DFT results

Formula & System & Functional & Remark & Result \\
\hline
V_O–N complex near the SiO$_{2}$/polar GaN interface & GaN(0001)/a-SiO$_{2}$, Ga face, interface 1, distance 0.7 Å into a-SiO$_{2}$ & HSE06 & one site in one model; this method missed its lab check & Fermi level position above the GaN VBM where the stable charge state changes between +1 and 0 0.80 eV; Fermi level position above the GaN VBM where the stable charge state changes between 0 and -1 1.94 eV \\
interfacial N dangling bond backed by three Ga, with F added, in Si$_{3}$N$_{4}$ on the polar faces of GaN & 1.1 Å deep in GaN, interface 2, N-face (000$\bar{1}$) GaN/Si$_{3}$N$_{4}$ & r2SCAN & one site in one model; a lower structure may be missing; the passivant doesn't stay bonded at the defect; the defect moves or rebonds away from this site; the same calculation in HSE06 missed its lab check & Fermi level position above the GaN VBM where the stable charge state changes between 0 and -1 1.05 eV; Fermi level position above the GaN VBM where the stable charge state changes between -1 and -2 1.46 eV \\